1. Se2 Ta1 Te2 W1 (#156): rev-vdW-DF2 D(E) averaged from about 0.2 eV below to about 0.2 eV above E<sub>F</sub> 0.537 states/eV per atom